Calculated properties

formula; space group; case; method; remark; configurational energy (C2/m ordering taken as zero) [meV atom⁻¹]
triclinic Y2Sc2InN5; P1, No. 1; ordered, space group P1, 53% unlike pairs; PBEsol; -; -0.839
tetragonal MgZnO2; P4/mmm, No. 123; -; PBE; doubtful: it includes the strain energy of another functional's geometry; 0.429